harmonic phonons (r²SCAN+U, with PBEsol+U's Born charges) gives CoPa₂O₆ (C2/m) a minimum Γ-point optical phonon frequency using r2SCAN with a Hubbard U correction (imaginary modes negative) of -42 1/cm, a highest zone-centre mode frequency from r²SCAN+U, neglecting LO–TO splitting of 653 1/cm, a lowest phonon frequency at cell-doubling wave vectors (r2SCAN+U, negative if imaginary) of -100 1/cm, a r2SCAN+U most negative phonon frequency (0 if no imaginary modes) of -100 1/cm and a maximum phonon frequency (r2SCAN+U) of 683 1/cm.